First-principles data

Within GGA-PBEsol, Rh3AgCu4 (space group P3m1) is found to have a density of electronic states g(E) within roughly 0.4 eV on either side of the Fermi level of 0.872 states/eV per atom and a spin polarization around the Fermi energy of -2.46 %. The (100) surface of BiSi2TaO8 (space group I-4m2) (10.3 Å film) was studied in DFT-LDA (remark: doubtful: it includes the strain energy of another functional's geometry), where its surface energy γ equals 0.73 J m⁻². Neutral antisite magnesium on the zinc sublattice in ordered Mg0.5Zn0.5O (space group R3m) (28 atoms per supercell, pure elements as reference) was studied in MACE-MPA-0 (machine-learned potential), where its defect formation energy equals -2.33 eV. Within PET-OMat-S (machine-learned potential), the (010) facet of TiSi (titanium monosilicide) (space group Cmmm) (film thickness 4.2 Å) is found to have a surface energy γ of 1.03 J m⁻².